amorphous ternary oxide containing indium and zinc in a mole ratio of 1 to 1, O atom (bonded to 2 In and 2 Zn at 1.90 to 2.24 Å), defect-free, melt-quenched sample 3 by r²SCAN with semicore states (remark: such values missed their lab check; a learned potential made the glass) => quadrupole coupling C_Q of ¹⁷O -1.60 MHz
F⁻-induced Si–O bond scission of Si(OH)F<sub>2</sub>-OH in water, 3 extra explicit H2O, [etchant] = 1 M, associative pathway by LC-ωPBE-D3(BJ)/SMD//B3LYP-D4 (remark: this method missed its lab check) => Gibbs energy of the reactant complex relative to the separated reactants (25 °C) 8.0 kJ/mol, Gibbs energy of the first transition state relative to the separated reactants (Si-F forms, 25 °C) 24.8 kJ/mol, Gibbs energy of the first intermediate relative to the separated reactants (adduct, 25 °C) -5.9 kJ/mol, Gibbs energy of the second transition state relative to the separated reactants (Si-O forms, 25 °C) 32.8 kJ/mol, Gibbs energy of the second intermediate relative to the separated reactants (adduct, 25 °C) 28.9 kJ/mol, Gibbs energy of the third transition state relative to the separated reactants (2 H transfers, 25 °C) 55.0 kJ/mol
aqueous cleavage of the Ge-O bond of GeH2(GeH3)-OH (a cluster model of germanium) by HF2⁻, 3 extra explicit H2O, [etchant] = 1 M, associative pathway by PBE0-D3(BJ)/SMD//B3LYP-D4 (remark: this method missed its lab check) => Gibbs energy of the reactant complex relative to the separated reactants (25 °C) 18.0 kJ/mol, Gibbs energy of the intermediate relative to the separated reactants (adduct, 25 °C) 31.5 kJ/mol, Gibbs energy of the product complex relative to the separated reactants (25 °C) 17.0 kJ/mol
amorphous In-Ga-Zn-O (In:Ga:Zn = 1:1:2), In atom (neighbours O at 2.09, 2.16, 2.19, 2.25, 2.27 and 2.29 Å; nearest metal Zn at 3.01 Å; 4.41 Å from the defect) at an O vacancy (charge +1; the missing O was bonded to 1 Ga and 3 Zn; nearest metals Ga at 1.8 Å, Zn at 2.1 Å, Zn at 2.2 Å, Zn at 2.2 Å and In at 2.9 Å) by r2SCAN (remark: a learned potential made the glass; it may ionize in a larger cell; this form is never the stable one in HSE06) => net s spin on the atom (in its PAW sphere) 0.003 electrons, net p spin on the atom (in its PAW sphere) 0.001 electrons, net d spin on the atom (in its PAW sphere) 0.000 electrons